Calculated properties

formula & space group & system & functional & remark & result & lab value \\
\hline
Ti₅NiBSi₂ & Amm2 & - & DFT (PBEsol) & - & N(E) within ~0.2 eV of EF 0.940 states/eV per atom & - \\
Pb₂Zr₂P₃Cl₃ & P6̄m2 & on the lattice of Pb2Ti2P3Cl3 & DFT (PBE) & - & N(E) within ~0.2 eV of EF 0.380 states/eV per atom & - \\
Ta2VC3 & P-3m1 & - & WC & - & N(E) within ~0.2 eV of EF 0.405 states/eV per atom & - \\
Nb₃Ni₃GeSi₂ & P6̄2m & at 12 GPa & DFT (PBEsol) & - & N(E) within ~0.2 eV of EF 0.771 states/eV per atom & - \\
CuAuTe & Cmcm & - & TPSS & - & N(E) within ~0.2 eV of EF 0.211 states/eV per atom & - \\
Zr2TiNbN4 & Pmmm & - & AM05 & - & N(E) within ~0.2 eV of EF 0.388 states/eV per atom & - \\
In₂AlSb₃ & P3̄m1 & - & SCAN & - & N(E) within ~0.2 eV of EF 0.569 states/eV per atom & - \\
Pd₅CoSi₂Ge & Amm2 & - & DFT (PBEsol) & - & N(E) within ~0.2 eV of EF 0.451 states/eV per atom & - \\
Pt3PdGe4 & Pm & -2% uniaxial strain along [010] & r2SCAN meta-GGA & - & N(E) within ~0.2 eV of EF 0.243 states/eV per atom; E(ε) − E(0) 2.757 meV/atom; axial stress under uniaxial loading (tensile positive) -2.531 GPa & - \\
NbCrCN & P3m1 & +3% biaxial strain in the (11-20) plane, other dimensions held & DFT (PBEsol) & - & N(E) within ~0.2 eV of EF 0.207 states/eV per atom; E(ε) − E(0) 41.62 meV/atom; average of the two in-plane principal stresses (tension taken as positive) 22.17 GPa & - \\
Fe₄Co₃Pt & Cmmm & - & DFT-LDA & - & N(E) within ~0.2 eV of EF 1.110 states/eV per atom; spin polarization ratio near the Fermi energy -71.71 %; largest atomic spin magnetic moment 2.769 μ_B & - \\
L12 Pt3Fe & Pm-3m & - & DFT-LDA & not the ground state & N(E) within ~0.2 eV of EF 1.304 states/eV per atom; ⟨vF⟩ 3.024 10⁵ m/s; spin polarization ratio near the Fermi energy -39.71 %; largest atomic spin magnetic moment 2.999 μ_B & ordered moment = 3.3 μB (Cu3Au type, for Fe, 0 K, saturation moment) \\